OH-covered monoclinic HfO2(-111) (2.3 terminal OH nm⁻², 2.3 bridging OH nm⁻²), band of the O-C stretch of CH3 bonded to O (the lower in wavenumber of 2 such; 2 modes per cell) at the reacting site after the step O-H* + Hf(OMe)4 → O-Hf(OMe)3* + MeOH, slab model with a cell area of 1.3 nm² by DFT (PBEsol) (remark: such values missed their lab check in r2SCAN+rVV10; the product may have lower forms) => ω_harm (intensity-weighted mean) 1054 cm^-1
4H-silicon carbide, interstitial hydrogen atom neighboring an interstitial nitrogen atom, 4H polytype, charge 0, Cs symmetry, local vibrational mode: the 3rd highest of 8, mainly a stretch of C-N by HSE06 at r2SCAN's lattice => ω_harm 1326 cm^-1